[r²SCAN+rVV10] H-terminated Ge(100)-(2×1) (one H per dimer atom), etch step (*Ge)2(*GeH)Ge(OH) + HF(g) → (*Ge)2GeF(OH) + *GeH2 (HF breaking the Ge-Ge dimer bond), simulation cell of 1.28 nm²: zero-point correction to the activation barrier (from the adsorbed state) = -0.08 eV, zero-point correction to the transition-state energy (relative to the separated reactants) = 0.01 eV, zero-point correction to the adsorption energy before reaction = 0.09 eV, zero-point correction to the reaction energy (from the separated reactants to the product) = 0.01 eV
[r²SCAN with semicore states] amorphous Ga-Zn mixed oxide with a molar Ga-to-Zn ratio of 5:1, O atom (bonded to 1 Ga and 2 Zn at 1.89 to 1.95 Å), sample 3, generated by quenching, no defect introduced (remark: such values missed their lab check; a learned potential made the glass): quadrupole coupling C_Q of ¹⁷O = 3.35 MHz
[DFT (r2SCAN)] Au at the Mo/TiN coincidence phase boundary, (110) plane of Mo against the N-terminated (111) plane of TiN, one solute atom per 0.98 nm², with TiN strained 0.2% and -2.7% to fit a 14:13 surface-cell match at 0.8° rotation (remark: not checked against measurements; an idealized interface, with no sites tried inside the TiN): segregation energy from a substitutional site in bulk Mo (negative if bound) (most stable site) = -0.85 eV
[r²SCAN ΔSCF on r²SCAN+rVV10 geometries] bare Ir(111), C atom (bonded to 3 H and C; one of 3 alike) of intact adsorbed tBuNH2, coverage 0.98 per nm² (remark: its lab check passed, but had no case like this): core-level C 1s binding energy (from the Fermi level, calibrated to one measured line) = 284.35 eV
[DFT (r2SCAN)] Si, N_i-Bi_Si complex, N↑ − N↓ equivalent to 1 μB at q = +1 and 0 μB at q = 0 (remark: other motions may carry the capture; such barriers missed their lab check, and real ones can be far lower): Marcus capture barrier (electron capture at charge +1) = 0.11 eV
[transition-state theory on HSE06-D3(BJ)//r²SCAN+rVV10] hydroxylated m-ZrO2(-111) (2.3 terminal OH, 2.3 bridging OH and 2.3 H2O per nm²), reaction O-H* + Ti(OiPr)4 → O-Ti(OiPr)3* + iPrOH (first ligand exchange), A = 1.33 nm² per surface cell (remark: r2SCAN+rVV10 missed its lab check on barriers; the products lie above the transition state): log10 of the rate constant of crossing the barrier in s⁻¹ (from the adsorbed state, 100 °C) = 3.6, log10 of the rate constant of crossing the barrier in s⁻¹ (from the adsorbed state, 200 °C) = 5.6, log10 of the rate constant of crossing the barrier in s⁻¹ (from the adsorbed state, 300 °C) = 6.9, log10 of the rate constant of crossing the barrier in s⁻¹ (from the adsorbed state, 400 °C) = 7.8
[r²SCAN molecular dynamics] amorphous HfO2 with 6.7 OH per nm², one impact of a neutral 25 eV Ar atom, at normal incidence, lateral offsets 1.81 Å from H (0.8 Å down from the top) and 1.95 Å from O (1.2 Å down from the top), surface at 0 K (remark: not checked against measurements; one trajectory, not a mean; a learned potential made the glass): number of the slab's bonds left broken = 0.00
[LAK on r²SCAN geometries] amorphous Ga-Zn mixed oxide with a molar Ga-to-Zn ratio of 1:1, Ga atom (bonded to 4 O; 3.84 Å from the defect) at an O vacancy holding two H (charge 0; as two H on metals; the missing O was bonded to 2 Ga and 1 Zn; nearest metals Ga at 1.8 Å, Ga at 2.1 Å, Zn at 2.1 Å, Ga at 3.5 Å and Zn at 3.7 Å) (remark: such values missed their lab check; a learned potential made the glass): quadrupole coupling C_Q of ⁷¹Ga = -24.1 MHz
[DFT (r2SCAN)] Hf on Si's site near the interface of monoclinic HfO2(001) on amorphous SiO2, at a depth of 1.6 Å in amorphous SiO2 from interface 2, 4-fold coordinated by O (remark: one site in one model; shallow levels aren't counted): stable charge across the gap of monoclinic HfO2 = 0.00 e
[PW6B95-D3(BJ)//ωB97X-D3(BJ)] pre-reaction complex of the gas-phase ligand exchange W(CH3)6 + AlCl3 → W(CH3)5Cl + Al(CH3)Cl2, multiplicity: singlet (remark: not checked against measurements): enthalpy at 298 K relative to the separated reactants = -58.2 kJ/mol
[hybrid DFT (HSE06)] A-type La2O3, Ti_La center, charge 0, spin 1/2, about Cs symmetry, nucleus: La with 7 O at 2.34 to 2.73 Å, 3.42 Å from the atom with the most spin, mean of 2 alike (remark: hardly checked against measurements for such a metal; the isotropic part lacks core polarization): principal ¹³⁹La hyperfine value (smallest in size) = 1.87 MHz, principal ¹³⁹La hyperfine value (middle in size) = 2.15 MHz, principal ¹³⁹La hyperfine value (largest in size) = 2.36 MHz
[DFT (r2SCAN)] amorphous In-Ga-Zn oxide (In:Ga:Zn = 1:3:6), In atom (neighbours O at 2.05, 2.05, 2.10 and 2.17 Å; nearest metal Ga at 3.22 Å; 2.55 Å from the defect) at an O vacancy (charge +2; the missing O was bonded to 3 In and 1 Zn; nearest metals Zn at 2.4 Å, In at 2.4 Å, In at 2.5 Å, In at 2.7 Å and In at 2.9 Å) (remark: not checked against measurements; a learned potential made the glass; includes a lasting rearrangement of the glass; without the cell's charged background, about 0.2 eV higher per unit of positive charge; with the core hole its sign may differ): initial-state In 1s binding-energy shift (relative to its element's mean in the defect-free film) = 0.75 eV, initial-state In 1s binding-energy shift (relative to the same atom without the defect) = 0.46 eV